DFT results

compound; symmetry; functional; electronic permittivity in PBEsol
barium indium niobate; Fm-3m; PBEsol, on the structure from r2SCANh; 4.97
cobalt gallate; Fd-3m; PBEsol, on the structure from r2SCAN+U; 5.48
spinel Lu2MgS4; -; PBEsol, on the structure from r2SCAN0; 5.67
Sr2Mn2O5; Pbam; PBEsol, on the structure from r2SCAN; 8.69
wurtsalt ZnZrN2; -; PBEsol, on the structure from r2SCANh; 8.93
SrCa3La2Sb2O12; P1; PBEsol, on the structure from r2SCANh; 4.14
strontium chromate; P2_1/c; PBEsol, on the structure from r2SCANh; 3.58
SrRu2O6; P-31m; PBEsol, on the structure from r2SCAN; 19.25
orthorhombic gadolinium chromite; -; PBEsol, on the structure from r2SCAN; 7.28
CdNpO4; Cmmm; PBEsol, on the structure from r2SCAN; 5.97